Q: What does GGA-PBEsol give for Cd substituting for Na in NaHF2 (Pnnm) (1 in 8)?
A: The energy of substitution is 4.0 eV.